First-principles data

1. amorphous InGaZnO4 of low density (5.53 g/cm³), O atom (of a hydroxyl; neighbours Ga at 1.91 Å (which has 5 O), In at 2.18 Å (5 O); H at 0.973 Å; 0.97 Å from the defect) at interstitial H (charge -1; as a hydroxyl; nearest metals Ga at 2.4 Å, In at 2.8 Å, In at 2.8 Å, Ga at 2.9 Å and Zn at 2.9 Å): HSE06 on r2SCAN geometries (remark: such values missed their lab check; a learned potential made the glass; it may ionize in a larger cell; metals trap two of the electrons, and in HSE06 such forms are almost never as stable as charge +1; includes a lasting rearrangement of the glass) quadrupole coupling C_Q of ¹⁷O -6.46 MHz, field-gradient asymmetry η 0.56